Formula & Symmetry & Case & Method & Result & experiment \\
\hline
trigonal cadmium difluoride & P3$_1$21 & - & DFT (PBEsol) & ρ$_{calc}$ 6.388 g/cm3; nearest-neighbor distance averaged over all atoms 2.203 angstrom; lattice parameter a 5.268 angstrom; unit cell dimension c 4.881 angstrom; Cd-site bond length averaged over the 4 nearest neighbours 2.215 angstrom & CdF2 (Fm-3m): density = 6.382 g/cm³ (293 K) \\
rhombohedral Nb$_4$CN$_3$ & R$\bar{3}$m & [0001], [1$\bar{1}$00] shear strain component = +4.5% & DFT (PBEsol) & nearest-neighbor distance averaged over all atoms 2.165 angstrom; smallest first-neighbour distance of carbon 2.166 angstrom; largest C–ligand distance in the first coordination shell 2.175 angstrom & - \\
filled skutterudite LaRu$_4$P$_{12}$ & - & - & r2SCAN meta-GGA & density of states within about 0.4 eV of the Fermi energy 0.209 states/eV per atom & - \\
B2 muriate of potash & Pm$\bar{3}$m & - & HSE06@PBE & calculated smallest direct gap 6.307 eV & KCl (Fm-3m): band gap = 8.4 eV (direct) \\
rhombohedral thallium arsenic selenide & R3m & [1$\bar{1}$00], [11$\bar{2}$0] shear strain component = +0.75% & DFT (PBEsol) & total energy per atom referenced to zero strain 0.041 meV/atom; shear component of the stress tensor 0.069 GPa & - \\
hexagonal diamond elemental silicon & P6$_3$/mmc & - & MACE-MPA-0 (machine-learned potential) & transverse wave speed c$_T$ in a polycrystalline solid 4.840 km/s; elastic Debye temperature θ$_D$ 583.5 K & Si (Fd-3m): transverse speed of sound = 5.34 km/s; Si (phase not stated): Debye temperature = 645 K (low-temperature value) \\
orthorhombic Ti$_2$CN & Pmmn & uniaxial [010] strain of +1.6% & r2SCAN meta-GGA & lattice parameter a 3.020 angstrom; b-axis length 4.346 angstrom; unit cell dimension c 6.057 angstrom; ρ$_{calc}$ 5.087 g/cm3; nearest-neighbor distance averaged over all atoms 2.127 angstrom; smallest first-neighbour distance of nitrogen 2.144 angstrom & - \\
Ti3Nb3C4 & P-3m1 & - & MACE-MPA-0 (machine-learned potential) & C11 342.2 GPa; C12 105.4 GPa; C13 81.84 GPa; C33 288.8 GPa; C44 -307.4 GPa & - \\